DFT results

hybrid DFT (HSE06) predicts that the Al$_{\mathrm{Hf}}$-Lu$_{\mathrm{Hf}}$ associate in baddeleyite-type hafnium(IV) oxide (remark: shallow levels aren't counted) has a lower limit of the stable charge-state range of -2 e.